Simulation summary

## TiTaSi2 (space group P4/mmm)
PET-OMat-S (machine-learned potential) results
C44: 11.97 GPa
Poisson's ratio (Hill): 0.362
v_L (polycrystal): 5.166 km/s
polycrystalline shear wave velocity: 2.404 km/s
θ_D^el: 314.5 K

## wurtzite InAs
GFN1-xTB (tight binding) results
C44: 11.33 GPa
Poisson's ratio (Hill): 0.373
Vickers hardness (empirical model): 2.218 GPa
v_L (polycrystal): 3.601 km/s
polycrystalline shear wave velocity: 1.619 km/s
θ_D^el: 178.8 K
measured: InAs (F-43m): Poisson's ratio 0.3, microindentation hardness 380 kgf/mm², or 3.73 GPa, longitudinal speed of sound 4.35 km/s, transverse speed of sound 2.35 km/s, Debye temperature 262 K